DFT results

HSE06 ΔSCF on r2SCAN geometries predicts that an O atom (of a hydroxyl; neighbours Ga at 1.84 Å (which has 4 O), In at 2.13 Å (5 O); H at 1.055 Å; 1.05 Å from the defect) at an O vacancy holding two H (charge +2; as one H on metal and a hydroxyl; the missing O was bonded to 3 In; nearest metals In at 2.0 Å, In at 2.1 Å, In at 2.3 Å, Zn at 3.1 Å and In at 3.2 Å) in amorphous InGaZnO<sub>4</sub> (a-InGaZnO<sub>4</sub>) (remark: a learned potential made the glass; without the cell's charged background, about 0.2 eV higher per unit of positive charge) has an O 1s BE shift vs. mean O BE of the defect-free film of 1.16 eV.